Calculated properties

Calculations on ordered Sn0.25Ge0.75 (#122) with r²SCAN yield an energy of formation of 0.03 eV/atom.
With r²SCAN, we obtain for CuSbTe (#62) an energy of formation of -0.08 eV/atom.
With GGA-PBEsol, we obtain for ordered Mg0.5Zn0.5Lu (#225) an energy of formation of -0.13 eV/atom.
With r²SCAN, we obtain for Zr3Ti3CoSe2 (#189) an energy of formation of -0.81 eV/atom.
Calculations on SrAu2Sn (R-3m) with SevenNet-0 (machine-learned potential) yield an energy of formation of -0.63 eV/atom.
With PET-OMat-S (machine-learned potential), we obtain for SrLiSb (P-6m2) an energy of formation of -0.86 eV/atom.
With LDA, we obtain for HfPt4Se9Te (#156) (remark: doubtful: it relaxed to a cell whose proportions differ from the given one's by over 8%) an energy of formation of -0.55 eV/atom.
Calculations on ZrVB4 (#71) with optB88-vdW (remark: doubtful: it includes the strain energy of another functional's geometry) yield an energy of formation of -0.76 eV/atom.
Calculations on TaMoSi (#69) with r²SCAN yield an energy of formation of -0.44 eV/atom.
Calculations on ordered In0.25Ga0.75P0.75Sb0.25 (#160) with vdW-DF-cx (remark: doubtful: it includes the strain energy of another functional's geometry) yield an energy of formation of -0.21 eV/atom.
Calculations on AgAcPH (#129) with SevenNet-0 (machine-learned potential) yield an energy of formation of -0.72 eV/atom.
Calculations on BaCuO4 (#2) with HSE06 yield an energy of formation of -1.04 eV/atom.